DFT results

an isolated pair of neutral B and K atoms, lowest electronic state found, relative to the separate atoms | scalar-relativistic MP2 (remark: not checked against measurements) | potential energy of interaction with the atoms 0.3 Å apart 994.8 eV | potential energy of interaction with the atoms 0.35 Å apart 691.0 eV | potential energy of interaction with the atoms 0.4 Å apart 497.2 eV | potential energy of interaction with the atoms 0.45 Å apart 370.7 eV | potential energy of interaction with the atoms 0.5 Å apart 286.0 eV | potential energy of interaction with the atoms 0.6 Å apart 181.5 eV
two-atom system of uncharged He and B in free space, lowest electronic state found, relative to the separate atoms | scalar-relativistic CCSD(T) (remark: not checked against measurements) | potential energy of interaction with the atoms 2 Å apart 0.276 eV | potential energy of interaction with the atoms 2.2 Å apart 0.142 eV | potential energy of interaction with the atoms 2.4 Å apart 0.069 eV | potential energy of interaction with the atoms 2.6 Å apart 0.031 eV
an isolated pair of neutral H and N atoms, lowest electronic state found, relative to the separate atoms | scalar-relativistic MP2 (remark: not checked against measurements) | potential energy of interaction with the atoms 0.05 Å apart 1540.3 eV | potential energy of interaction with the atoms 0.07 Å apart 1000.5 eV | potential energy of interaction with the atoms 0.1 Å apart 616.7 eV | potential energy of interaction with the atoms 0.125 Å apart 448.1 eV | potential energy of interaction with the atoms 0.15 Å apart 340.8 eV | potential energy of interaction with the atoms 0.2 Å apart 213.1 eV
an isolated pair of neutral Ca and La atoms, lowest electronic state found, relative to the separate atoms | scalar-relativistic PBE0 (remark: not checked against measurements) | potential energy of interaction with the atoms 0.25 Å apart 11352.2 eV | potential energy of interaction with the atoms 0.3 Å apart 7288.6 eV | potential energy of interaction with the atoms 0.35 Å apart 4919.8 eV | potential energy of interaction with the atoms 0.4 Å apart 3466.0 eV | potential energy of interaction with the atoms 0.45 Å apart 2528.2 eV | potential energy of interaction with the atoms 0.5 Å apart 1871.3 eV
two-atom system of uncharged V and Zn in free space, lowest electronic state found, relative to the separate atoms | scalar-relativistic CCSD(T) (remark: not checked against measurements) | potential energy of interaction with the atoms 2.2 Å apart 0.493 eV | potential energy of interaction with the atoms 2.4 Å apart 0.091 eV
an isolated pair of neutral Rb and Rh atoms, lowest electronic state found, relative to the separate atoms | scalar-relativistic LDA (remark: not checked against measurements) | potential energy of interaction with the atoms 2.2 Å apart -2.182 eV
an isolated pair of neutral Y and Hg atoms, lowest electronic state found, relative to the separate atoms | scalar-relativistic LDA (remark: not checked against measurements) | potential energy of interaction with the atoms 0.35 Å apart 10514.0 eV | potential energy of interaction with the atoms 0.4 Å apart 7243.0 eV | potential energy of interaction with the atoms 0.45 Å apart 5077.0 eV | potential energy of interaction with the atoms 0.5 Å apart 3610.0 eV | potential energy of interaction with the atoms 0.6 Å apart 1963.6 eV | potential energy of interaction with the atoms 0.7 Å apart 1148.4 eV
an isolated pair of neutral S and W atoms, lowest electronic state found, relative to the separate atoms | scalar-relativistic PBE0 (remark: not checked against measurements) | potential energy of interaction with the atoms 0.6 Å apart 891.9 eV | potential energy of interaction with the atoms 0.7 Å apart 526.6 eV | potential energy of interaction with the atoms 0.8 Å apart 323.1 eV
two-atom system of uncharged Sr and Cd in free space, lowest electronic state found, relative to the separate atoms | scalar-relativistic MP2 (remark: not checked against measurements; less sure, as one determinant describes the pair poorly) | potential energy of interaction with the atoms 1.6 Å apart 22.41 eV
two-atom system of uncharged Mn and Mo in free space, lowest electronic state found, relative to the separate atoms | scalar-relativistic ωB97M-V (remark: not checked against measurements) | potential energy of interaction with the atoms 0.25 Å apart 10693.3 eV | potential energy of interaction with the atoms 0.3 Å apart 7007.0 eV | potential energy of interaction with the atoms 0.35 Å apart 4671.5 eV | potential energy of interaction with the atoms 0.4 Å apart 3254.4 eV | potential energy of interaction with the atoms 0.45 Å apart 2333.0 eV | potential energy of interaction with the atoms 0.5 Å apart 1706.1 eV
an isolated pair of neutral Cl and Cu atoms, lowest electronic state found, relative to the separate atoms | scalar-relativistic PBE0 (remark: not checked against measurements) | potential energy of interaction with the atoms 1.1 Å apart 37.13 eV | potential energy of interaction with the atoms 1.2 Å apart 22.41 eV | potential energy of interaction with the atoms 1.3 Å apart 12.67 eV | potential energy of interaction with the atoms 1.4 Å apart 6.252 eV | potential energy of interaction with the atoms 1.5 Å apart 2.097 eV | potential energy of interaction with the atoms 1.6 Å apart -0.525 eV
an isolated pair of neutral Mg and Ru atoms, lowest electronic state found, relative to the separate atoms | scalar-relativistic Hartree-Fock (remark: not checked against measurements) | potential energy of interaction with the atoms 0.5 Å apart 1031.5 eV | potential energy of interaction with the atoms 0.6 Å apart 577.9 eV | potential energy of interaction with the atoms 0.7 Å apart 349.3 eV | potential energy of interaction with the atoms 0.8 Å apart 224.1 eV | potential energy of interaction with the atoms 0.9 Å apart 146.3 eV | potential energy of interaction with the atoms 1 Å apart 95.14 eV